{"formula": "zirconium tin oxide (ZrSn₂O₆)", "sg": "#162", "xc": "rigid-ion Morse (force field)", "remark": "without LO-TO splitting", "top zone-centre optical mode [cm^-1]": 818}